crystal  symmetry  case  theory  mean distance from Be to 3 N neighbours (for the defect's Be) [Å]
wurtzite AlN  P63mc  Be on Al's site, charge 0, C3v symmetry  PBEsol at r2SCAN's lattice  1.728